Calculations on the (001) surface of rock-salt KCl (Fm-3m) (12.4 Å film) with PBE0@PBE yield an E_vac − E_CBM of 0.64 eV. When KCl (Fm-3m) is measured, the electron affinity is 0.4 eV.
With PBE+D3(BJ), we obtain for a two-dimensional structure of 1T-hafnium diselenide (1-layer) an E_vac − E_CBM of 4.95 eV.